Crystal & Case & Functional & Remark & Result \\
\hline
W(110) (clean surface) & reaction C3H7O* + H2 → iPrOH + H* at a full inhibitor layer of isopropanol (bound by iPrOH → C3H7O* + ½ H2; 4.0 per nm²), lateral cell area 1.48 nm², under 10 Pa of gas & transition-state theory on r2SCAN+rVV10 & this method missed its lab check on layers' densities and losses & Arrhenius activation energy of desorption of the gaseous product (250 °C) 0.49 eV; log10 of the prefactor of desorption of the gaseous product in s⁻¹ (250 °C) 17.5; log10 of the rate constant of desorption of the gaseous product in s⁻¹ (250 °C) 12.8 \\
OH-terminated amorphous HfO2 (6.7 groups/nm²) bearing O-Ru(PhEt)(Et-chd·H)* formed from Ru(PhEt)(Et-chd) and O-H* & reaction Ru(PhEt)(Et-chd·H)* + H2 → RuH(PhEt)* + Et-chd·H2, lateral cell area: 1.19 nm² & optB88-vdW//r2SCAN+rVV10 & not checked against measurements; one patch of a glass that a learned potential made; the precursor's own reaction is doubtful & reaction energy (from the separated reactants to the adsorbed products) 0.69 eV; reaction energy (from the separated reactants to the separated products) 1.05 eV; desorption energy of the gaseous product 0.35 eV \\
TiN(111), with a full layer of O in the places of the next N, and H on one O in three, carrying the product of O-H* + MoO2Br2 → O-MoO2Br* + HBr & reaction MoO2Br* + H2 → MoHO2* + HBr, 0.93 nm² cell & r2SCAN+rVV10 & a structure isn't fully relaxed & Bader charge of the reacting Mo atom at the transition state 2.33 e; Bader charge of the reacting Br atom at the transition state -0.15 e \\